[HSE06+BSE] MgZn2Cl6 (C2/m): binding energy E_bind of the lowest momentum-direct exciton = 1.365 eV, energy of the lowest optically active exciton = 5.343 eV, refractive index at 589 nm including excitonic effects = 1.933